Formula	Symmetry	Functional	Remark	Magnetization M [μ_B/atom]
PbY₃Mn₄Te₂₀	Pmm2, #25	r2SCAN+rVV10	-	0.00
SrSn₄	Cmcm, #63	r2SCAN meta-GGA	-	0.00
NaSi₃As₃	Cmc2₁, #36	r2SCAN+rVV10	-	0.00
Ta₂Mn₃Ge	P6₃/mmc, #194	r2SCAN meta-GGA	-	0.00
InAs₂O₆	P-31m, #162	r2SCAN+rVV10	-	0.00
Cs₂MgSnTe₄	C2/c, #15	r2SCAN+rVV10	-	0.00
PbV₂O₆	C2/m, #12	r2SCANh	-	0.00
AlS	Imm2, #44	r2SCAN meta-GGA	-	0.00
Li₂CoSi₃	P6₃/mmc, #194	r2SCAN meta-GGA	-	0.00
SrMgI4	Pnma	r2SCAN+rVV10	-	0.00
NbNiTe2	Pmna	r2SCAN+rVV10	-	0.00
BaNbO₂N	Pmc2₁, #26	r2SCAN meta-GGA	-	0.00
Li₁₁NiV₃O₁₀F₅	C2, #5	r2SCAN+U	the magnetic order is undecided	0.03
CrPO₄	Cmmm, #65	r2SCAN+U	-	0.00
ScMoC₂	P6₃/mmc, #194	DFT (PBEsol)	-	0.00
Te₇S₂	C2, #5	r2SCAN+rVV10	-	0.00
NiOsTe4	P21/c	DFT (PBEsol)	-	0.00
CaOs₃B₂	P6/mmm, #191	r2SCAN meta-GGA	-	0.00
ordered Rb₀.₇₅Li₀.₂₅F	R-3c, #167	r2SCAN+rVV10	-	0.00
Cu₅ZnPt₂O₈	Immm, #71	r2SCANh	the magnetic order is undecided	0.06
SrGe3Si4	Cm	r2SCAN meta-GGA	-	0.00
Ni₂O(O₂)	R-3m, #166	r2SCAN+U	-	0.00
Cs₂BeGeTe₄	Cc, #9	r2SCAN+rVV10	-	0.00
ErCu₃FeTi₃O₁₂	R-3, #148	r2SCAN+U	4f moments left out	0.10